a-InGaZnO4 (cooling rate 3 K/ps), O atom (bonded to 1 In and 3 Zn at 1.90 to 2.17 Å), quenched sample no. 4, free of defects by LAK on r2SCAN geometries (remark: such values missed their lab check; a learned potential made the glass) → ¹⁷O quadrupolar coupling constant C_Q -1.01 MHz
Si, iron–hydrogen defect pair (Fe_i–H_i), charge +1, spin 1, about Cs symmetry, nucleus: Si with 1 H at 1.64 Å, 4 Si at 2.36 to 2.55 Å and 1 Fe at 2.44 Å, 2.44 Å from the atom with the most spin by DFT-HSE06 (remark: the isotropic part lacks core polarization) → isotropic part of the ²⁹Si hyperfine tensor 24.1 MHz, anisotropic part b of the silicon-29 hyperfine interaction (where A∥ = a + 2b) -2.70 MHz
amorphous Ta2O5 with 4.7 OH per nm², reaction O-H* + MoO2Cl2 → O-MoOCl2(OH)*, 1.27 nm² cell, gas at 10 Pa by transition-state theory on ωB97M-V//r2SCAN+rVV10 (remark: r2SCAN+rVV10 missed its lab check on sticking probabilities; a lower path may exist; a proton moves first, over the path's highest saddle; includes a surface proton's move; one patch of a glass that a learned potential made; other bonds change too; the slab has a lower form) → log10(k/s⁻¹) from the adsorbed state at 250 °C 11.1
otherwise clean Si(001)-2×1 with one Ge atom in the nearest like top site not bonded to the site, reaction H* + H* → H2(g) (recombinative desorption) at neighbouring atoms of two dimers in one row (Si-H and Si-H), 2.36 nm² supercell by transition-state theory on RPBE//r2SCAN+rVV10 (remark: r2SCAN+rVV10 missed its lab check on barriers; a bare dimer is flat rather than buckled in some state) → lg(k/s⁻¹) at 400 °C -1.0, lg(k/s⁻¹) at 600 °C 2.4, lg(k/s⁻¹) at 800 °C 4.6, lg(k/s⁻¹) at 1000 °C 6.1
bare Ru(0001), reaction [C5H14NSi]* + Hf(OtBu)4 → OtBu* + [C5H14NSi]Hf(OtBu)3* (Hf(OtBu)4 = tetrakis(tert-butoxo)hafnium) at a full inhibitor layer of (dimethylamino)trimethylsilane (bound by SiMe3(NMe2) → SiC5H14N* + ½ H2; 1.9 per nm²), less one molecule per cell,, 1.57 nm² cell by r2SCAN+rVV10 (remark: not checked against measurements; from a constrained structure, not a true saddle) → TS energy relative to separated reactants 1.53 eV, activation energy from the adsorbed state 2.77 eV
a 4-atom Ta cluster on bare α-Al2O3(0001), lowest form found, unreacted with the surface by rev-vdW-DF2 (remark: the same calculation in r2SCAN+rVV10 missed its lab check; the flat form isn't level) → Eb/n relative to isolated adatoms (positive = attractive) 2.04 eV, E_(N−1) + E1 − EN (adsorbed clusters and isolated adatom) 3.05 eV, excess energy per atom relative to the bulk metal 2.47 eV, per-atom atomisation energy of the adsorbed cluster into gas-phase atoms, leaving the clean slab 5.79 eV, dissociation energy into adsorbed 2-atom and 2-atom clusters 4.22 eV
monoclinic HfO2, nitrogen–vacancy defect pair (N_O–Vac_O), charge 0, spin 1/2, on the O site with 4 Hf at a mean 2.20 Å and the O site with 3 Hf at a mean 2.08 Å, about C1 symmetry, nucleus: Hf with 6 O at 2.03 to 2.23 Å, with the most spin by PBEsol on HSE06 geometries → Voronoi spin population of the atom 0.271 electrons
H interstitial in amorphous In-Ga-Zn-O (In:Ga:Zn = 1:2:1), structure 2, 171 atoms per cell by DD-PBE0 (remark: a learned potential made the glass; the activation energy is too high, to judge by measurements) → long-range migration barrier from the lowest-energy site, charge state +1 1.26 eV
4H-SiC (P63mc), interstitial Si, 4H polytype, charge 0, on the Si site with 4 C at 1.89 to 1.90 Å, atom: Si with 4 C at 1.88 to 1.95 Å and 1 Si at 2.40 Å, bonded to the defect's own Si by DFT-r2SCAN → ground-state Bader charge of Si 2.70 e, Bader charge difference Δq of Si (defective minus pristine crystal) -0.04 e
O interstitial in amorphous In-Ga-Zn-O (In:Ga:Zn = 1:3:6), at a site where it rests at charge 0 as a peroxide ion, with O bonded to Ga at 1.94 Å, Ga at 1.97 Å, Zn at 2.35 Å, and O bonded to Zn at 2.06 Å, Zn at 2.32 Å, Zn at 2.49 Å by HSE06 (relaxed in HSE06) (remark: a learned potential made the glass; not checked against measurements, and a related check on crystals missed; one site in one model; a lower form of another sort isn't counted) → effective electron–electron correlation energy U -0.83 eV
wurtzite Al0.67Sc0.33N with Ga on 8.33% of the cation sites, (0001) film at 0% biaxial strain, one quasi-random Al28Sc16Ga4N48 cell by DFT-r2SCAN (remark: the same calculation in r2SCAN+rVV10 missed its lab check) → electromechanical coupling factor kt² 18.2 %
reaction RhCp(CO)2* → Rh(cyclo[CCHCHCHCH])(CO)2* + H* on Rh(111) precovered with 12.7 H per nm², supercell area of 1.57 nm² by harmonic transition-state theory on rev-vdW-DF2 (remark: this method missed its lab check on clean surfaces' barriers; may be too fast, as any rise to the separated fragments isn't counted) → log10(kf/s⁻¹) at 200 °C 1.0, log10(kf/s⁻¹) at 300 °C 3.1, log10(kf/s⁻¹) at 400 °C 4.6, log10 of the reactive uptake coefficient at 300 °C, excluding site blocking by the layer 0.0
solution-phase Si-Si bond oxidation of Si(OH)3-SiH3 (Si cluster model, oxidizer: H2O2, solvent: water), 1 further explicit water, etchant at 1 mol/L, multistep oxidation by DLPNO-CCSD(T)/CBS//B3LYP-D4 plus ωB97M-V/SMD solvation (remark: this method missed its lab check) → free energy of activation ΔG_act (25 °C, max. rise from reactants or any prior minimum) 115.7 kJ mol⁻¹, base-10 logarithm of the per-bond Eyring rate in s⁻¹ at 25 °C and an etchant concentration of 1 mol L⁻¹ -7.5
hexagonal Al0.75Sc0.25N (layered, basal planes fixed flat) with 18.8% Be cation-site occupancy and a compensating N-site vacancy fraction of 6.25%, fully relaxed, single Al27Sc12Be9N45 SQS by DFT-PBEsol (remark: not checked against measurements) → ΔE vs. wurtzite (B4) 52.0 meV per formula unit
rearranged form of bare β-Si3N4(0001), after replacing 0.7 N per nm² by 3 Cl each, reaction N(surface) + 3/2 Cl2(g) → 3 Cl(surface) + 1/2 N2(g), 1.50 nm² cell by HSE06//r2SCAN+rVV10 (remark: not checked against measurements; a rebuilt layer, which a real surface needn't reach; its edge-sharing tetrahedra may be unusually reactive) → cumulative average reaction energy up to this coverage, starting from zero -8.07 eV
gas-phase dissociative ionization e⁻ + MoCl3(NMe2) → MoCl2(NMe2) + Cl⁺ + 2 e⁻ by PBE0-D3(BJ)//ωB97X-D3(BJ) (remark: not checked against measurements) → reaction threshold energy from thermochemistry at 0 K 16.40 eV
ordered Sc0.125Al0.875N (#8), magnesium atom occupying a scandium lattice site (Mg_Sc), ordered phase of the alloy by DFT-r2SCAN → number of unpaired spins in charge state 0 1, number of unpaired spins in charge state -1 0.0
gaseous triethoxyphosphine (P(OEt)3), C atom (bonded to 3 H and C; one of 3 alike), single molecule in vacuum by PBEsol ΔSCF on r2SCAN+rVV10 geometries → binding energy Eb of the carbon 1s level with respect to the vacuum level on a scale anchored to one measured peak 290.69 eV, C 1s BE shift from C with 4 bonded H neighbors in CH4 vapor -0.15 eV
Sr-substituted polar orthorhombic ZrO2 with Sr on 6.25% of cation sites and 3.12% of the O sites vacant to compensate it, biaxially strained (-2%) (111) film, one Zr30Sr2O62 special quasi-random supercell, monodomain state, direction 1 the long axis and direction 3 the polar axis, with P measured from fluorite by DFT-PBEsol (remark: not checked against measurements; functionals disagree widely) → e33 -1.56 C/m2
elementary step CHCHCH* → C2H2* + CH* on NiAl(110) with mixed Al/Ni termination by rev-vdW-DF2 (remark: not checked against measurements) → ΔEr (each adsorbed species calculated separately) 0.06 eV
gaseous GeMe3(SiMe3), name: trimethyl(trimethylsilyl)germane by B2GP-PLYP-D3(BJ)//ωB97X-D3(BJ) (remark: not checked against measurements) → vertical ionization energy 8.56 eV, adiabatic IP 7.70 eV
5L MoS2 (AbA/CaC/AbA/CaC/AbA stacking), sites labeled bottom to top, uppercase for anions and lowercase for cations by r2SCAN+rVV10 (remark: not checked against measurements) → interlayer E_bind (per interface) 22.13 meV Å⁻²
OsSi (Pm-3m), randomly placed Si atoms on Os sites, 6.1 per 100 lattice sites, or 12% of the Os sites by DFT-PBEsol (remark: many defects may have changed form on relaxing) → density of states at the Fermi level 0.22 states/(eV atom)
clean Mo(110) surface, inhibitor layer of trimethylamine (bound by NMe3 → C3H8N* + ½ H2), 1.54 nm² surface unit cell, packing density 0.7 molecules/nm² by r2SCAN+rVV10 (remark: its electronic state is in doubt) → van der Waals surface coverage 0.18, maximum gap diameter, d_max 9.2 Å, mean molecular height above the surface, measured to the topmost atom 4.1 Å